When orthorhombic YMoO3 [Pnma] is calculated with derived from Berry phases for the Born charges (r2SCAN+U+rVV10), the largest principal component of the Born dynamical charge on molybdenum is 3.54 e. We ran derived from Berry phases for the Born charges (r2SCAN+U) on monoclinic Ca2TaMoO6 [P21/c] and found that its largest principal component of the Born dynamical charge on molybdenum is 3.73 e. We ran derived from Berry phases for the Born charges (r2SCAN+U) on CuMo2O7 [P2/c] and found that its largest principal component of the Born dynamical charge on molybdenum is 6.79 e. We ran derived from Berry phases for the Born charges (r2SCAN+U) on perovskite CaMoO3 and found that its largest principal component of the Born dynamical charge on molybdenum is 6.39 e. We ran derived from Berry phases for the Born charges (r2SCAN+U) on Cs2Fe2ZrMo6O24 [P-1] and found that its largest principal component of the Born dynamical charge on molybdenum is 5.27 e. When monoclinic LiGdMo2O8 [P2/c] is calculated with derived from Berry phases for the Born charges (r2SCAN+U), the largest principal component of the Born dynamical charge on molybdenum is 6.11 e.